According to GGA-PBEsol, a neutral P interstitial in RbVP2S7 (C2) (33-atom cell) has a total magnetization of the cell of 5 Bohr magnetons and a largest single-site spin moment (m_max) of 1.629 Bohr magnetons.

According to PBE0-1/3, a neutral O interstitial in RbFeO6I (P312) (27-atom cell) has a total magnetization of the cell of 8 Bohr magnetons and a largest single-site spin moment (m_max) of 1.937 Bohr magnetons.